Calculated properties

We ran r²SCAN on IrCu₈ (I4/mmm) and found that its lattice constant a is 7.635 Å, its lattice constant c is 3.662 Å, its density is 10.90 g/cm³, its mean distance to the nearest neighbour is 2.517 Å and its shortest distance between two atoms is 2.497 Å.

When Cu₂ZnSiS₂Se₂ (P1) is calculated with AM05, the hole mass (harmonic mean over directions) is 0.414 m_e.